Simulation summary

We ran r²SCAN with HSE06's shift on amorphous La71Ti15Y14 oxide (remark: a learned potential made the glass) and found that its calculated Tauc gap energy E$_T$ is 4.731 eV and its refractive index n at λ = 633 nm is 2.070.
We ran r²SCAN with HSE06's shift on amorphous Hf60La33Sc7 oxide (remark: a learned potential made the glass) and found that its calculated Tauc gap energy E$_T$ is 5.317 eV and its refractive index n at λ = 633 nm is 2.055.
When amorphous Si54Ba38Y8 oxynitride with 44% N is calculated with r²SCAN with HSE06's shift (remark: a learned potential made the glass), the calculated Tauc gap energy E$_T$ is 3.813 eV and the refractive index n at λ = 633 nm is 1.899.
We ran r²SCAN with HSE06's shift on amorphous Ti29Te71 oxide (remark: a learned potential made the glass) and found that its calculated Tauc gap energy E$_T$ is 3.662 eV and its refractive index n at λ = 633 nm is 2.218.
When Ta$_{0.39}$Si$_{0.37}$Hf$_{0.24}$O$_{2.195}$ glass is calculated with r²SCAN with HSE06's shift (remark: a learned potential made the glass), the calculated Tauc gap energy E$_T$ is 5.051 eV and the refractive index n at λ = 633 nm is 1.830.
When amorphous Si74Ti15B11 oxide is calculated with r²SCAN with HSE06's shift (remark: a learned potential made the glass), the calculated Tauc gap energy E$_T$ is 4.772 eV and the refractive index n at λ = 633 nm is 1.562.
We ran r²SCAN with HSE06's shift on Zr$_{0.6}$Hf$_{0.32}$La$_{0.08}$O$_{1.96}$ glass (remark: a learned potential made the glass) and found that its calculated Tauc gap energy E$_T$ is 5.248 eV and its refractive index n at λ = 633 nm is 2.146.
We ran r²SCAN with HSE06's shift on Hf$_{0.48}$Zr$_{0.29}$La$_{0.23}$O$_{1.885}$ glass (remark: a learned potential made the glass) and found that its calculated Tauc gap energy E$_T$ is 5.227 eV and its refractive index n at λ = 633 nm is 2.101.
When amorphous Ge18Te72Se10 is calculated with r²SCAN with HSE06's shift (remark: a learned potential made the glass; this method failed a lab check: Tauc gap, between like materials), the calculated Tauc gap energy E$_T$ is 0.722 eV.
When Si$_{0.4}$K$_{0.27}$Al$_{0.2}$Ge$_{0.13}$O$_{1.495}$ glass is calculated with r²SCAN with HSE06's shift (remark: a learned potential made the glass), the calculated Tauc gap energy E$_T$ is 5.551 eV and the refractive index n at λ = 633 nm is 1.520.
When amorphous Al72Sr15B13 oxide is calculated with r²SCAN with HSE06's shift (remark: a learned potential made the glass), the calculated Tauc gap energy E$_T$ is 5.656 eV and the refractive index n at λ = 633 nm is 1.646.
When Si$_{0.51}$Al$_{0.38}$P$_{0.11}$O$_{1.865}$ glass is calculated with r²SCAN with HSE06's shift (remark: a learned potential made the glass), the calculated Tauc gap energy E$_T$ is 6.647 eV and the refractive index n at λ = 633 nm is 1.536.